Computed values

| Crystal | Space group | System | experiment | Functional | Result |
|---|---|---|---|---|---|
| InNbWN<sub>4</sub> | C2 | - | - | r2SCAN | density 8.49 g/cm³; energy above competing phases 71 meV/atom; cohesive energy 5.70 eV/atom |
| Fe<sub>16</sub>Al<sub>4</sub>Ge<sub>3</sub>O<sub>32</sub> | P1 | - | - | HSE06 | density 5.01 g/cm³; energy above competing phases 43 meV/atom |
| NaFePd<sub>2</sub> | P4/mmm | - | - | r2SCAN | density 8.04 g/cm³; energy above competing phases 163 meV/atom; cohesive energy 3.46 eV/atom; states at Fermi level 0.55 per eV per atom |
| CaMnSi<sub>2</sub>O<sub>6</sub> | C2/c | - | density = 3.56 g/cm³ (johannsenite) | r2SCAN+U | density 3.55 g/cm³; energy above competing phases 0 meV/atom |
| Ni<sub>3</sub>Ga<sub>2</sub>Ge | P6<sub>3</sub>/mmc | - | - | r2SCAN | density 7.77 g/cm³; energy above competing phases -11 meV/atom; cohesive energy 4.29 eV/atom; states at Fermi level 0.50 per eV per atom |
| Sc2Te2Se | R-3m | - | - | r2SCAN+rVV10 | density 5.13 g/cm³; energy above competing phases 72 meV/atom; cohesive energy 4.78 eV/atom |
| GaNbSbO5 | Pbam | - | - | r2SCAN+rVV10 | density 6.12 g/cm³; energy above competing phases 200 meV/atom; cohesive energy 5.43 eV/atom |
| Bi6IrO12 | R-3 | - | - | r2SCAN | density 9.44 g/cm³; energy above competing phases 17 meV/atom; cohesive energy 4.07 eV/atom |
| CsLi<sub>3</sub>Ge<sub>4</sub> | P-43m | - | - | r2SCAN | density 2.80 g/cm³; energy above competing phases 76 meV/atom; cohesive energy 2.86 eV/atom |
| GaSiO<sub>2</sub> | P1 | - | - | r2SCAN | density 3.36 g/cm³; energy above competing phases 60 meV/atom; cohesive energy 5.50 eV/atom; states at Fermi level 0.08 per eV per atom |
| Ca<sub>3</sub>Sc | I-43m | - | - | r2SCAN | density 1.81 g/cm³; energy above competing phases 133 meV/atom; cohesive energy 2.44 eV/atom; states at Fermi level 0.86 per eV per atom |
| Ti<sub>5</sub>C<sub>2</sub>S | C2/m | - | - | r2SCAN | density 4.71 g/cm³; energy above competing phases 13 meV/atom; cohesive energy 6.21 eV/atom; states at Fermi level 0.53 per eV per atom |
| AuTl<sub>2</sub> | P4/nmm | spin-restricted | - | r2SCAN | density 13.01 g/cm³; cohesive energy 2.52 eV/atom; states at Fermi level 0.414 per eV per atom |
| SrScF<sub>5</sub> | C2/c | - | - | r2SCAN | density 4.41 g/cm³; cohesive energy 5.72 eV/atom |
| Al2O3 | Pbcn | - | Al2O3 (corundum, R-3c): density = 3.98 g/cm³; Al2O3 (phase not stated): cohesive energy = 3076 kJ/mol (298.15 K, enthalpy of atomisation at 298 K) | r2SCAN | density 4.07 g/cm³; energy above competing phases 101 meV/atom; cohesive energy 6.35 eV/atom |
| NiRuCuZn3 | Amm2 | - | - | r2SCAN | density 9.29 g/cm³; energy above competing phases 48 meV/atom; cohesive energy 3.34 eV/atom; states at Fermi level 0.35 per eV per atom |
| MnFeGe | Pnma | - | - | r2SCAN | density 7.63 g/cm³; cohesive energy 4.08 eV/atom; states at Fermi level 0.311 per eV per atom |
| Mg<sub>5</sub>B<sub>2</sub> | P-6m2 | - | - | r2SCAN | density 2.03 g/cm³; energy above competing phases 8 meV/atom; cohesive energy 3.06 eV/atom; states at Fermi level 0.29 per eV per atom |
| SbAsSe4 | C2/m | - | - | r2SCAN+rVV10 | density 5.05 g/cm³; energy above competing phases 134 meV/atom; cohesive energy 2.82 eV/atom |
| MnNi<sub>2</sub> | Immm | - | - | r2SCAN | density 8.38 g/cm³; cohesive energy 4.31 eV/atom; states at Fermi level 0.896 per eV per atom |
| YInHfTe<sub>5</sub> | P1 | - | - | r2SCAN+rVV10 | density 6.15 g/cm³; energy above competing phases 46 meV/atom; cohesive energy 4.25 eV/atom; states at Fermi level 0.13 per eV per atom |
| NiPd<sub>6</sub>Cu<sub>7</sub> | R-3 | - | - | r2SCAN | density 10.45 g/cm³; energy above competing phases 33 meV/atom; cohesive energy 4.12 eV/atom; states at Fermi level 0.46 per eV per atom |
| AgGaNb<sub>2</sub>S<sub>5</sub> | P31m | - | - | r2SCAN+rVV10 | density 4.91 g/cm³; energy above competing phases 45 meV/atom; cohesive energy 4.89 eV/atom; states at Fermi level 0.32 per eV per atom |
| InWO<sub>4</sub> | C2/m | - | - | r2SCAN | density 8.41 g/cm³; cohesive energy 5.68 eV/atom |
| ZrVZn | Pmma | - | - | r2SCAN | density 6.87 g/cm³; energy above competing phases 36 meV/atom; cohesive energy 4.12 eV/atom; states at Fermi level 0.84 per eV per atom |
| TiSbCO<sub>5</sub> | C2/m | - | - | r2SCAN+U+rVV10 | density 3.43 g/cm³; energy above competing phases 72 meV/atom |
| Co2RhSi | Cmcm | - | - | r2SCAN | density 8.74 g/cm³; energy above competing phases 144 meV/atom; cohesive energy 5.18 eV/atom; states at Fermi level 0.60 per eV per atom |
| ZnFe2S4 | I-4 | - | - | r2SCAN | density 3.51 g/cm³; cohesive energy 3.85 eV/atom |
| Mn<sub>3</sub>Zn<sub>2</sub>Ge<sub>5</sub> | P3 | - | - | r2SCAN | density 6.31 g/cm³; energy above competing phases 84 meV/atom; cohesive energy 3.22 eV/atom; states at Fermi level 0.27 per eV per atom |
| MgZnS<sub>2</sub> | I-42d | - | - | r2SCAN+rVV10 | density 3.06 g/cm³; energy above competing phases 42 meV/atom; cohesive energy 3.71 eV/atom |
| L10 NiPd | - | - | - | r2SCAN | density 10.63 g/cm³; energy above competing phases 50 meV/atom; cohesive energy 4.34 eV/atom; states at Fermi level 1.29 per eV per atom |
| Mg9Mn6V5O20 | I-4m2 | - | - | r2SCAN+U | density 4.64 g/cm³; energy above competing phases 52 meV/atom |